First-principles data

According to HSEsol, a nearest-neighbor H_i–Ca_La pair in rhombohedral perovskite AlLaO3 (lowest-energy structure taken separately for each charge) (remark: rough, as the host's stress is far from linear; not checked against measurements) has a dε(+1/0)/dP, referenced to the VBM of -5 meV/GPa and a shift per unit pressure of the (+1/0) trap depth measured from the conduction band edge, EC − ET of -6 meV/GPa.
At the HSE06 level, Ga on Si's site next to N on O's site in α-quartz SiO2 [P3221] (in its lowest form at each charge) (remark: depends on the cell's size; its two charges lie on unlike sites or axes; not checked against measurements) shows a dε(+1/0)/dP, referenced to the VBM of 131 meV/GPa and a shift per unit pressure of the (+1/0) trap depth measured from the conduction band edge, EC − ET of -26 meV/GPa.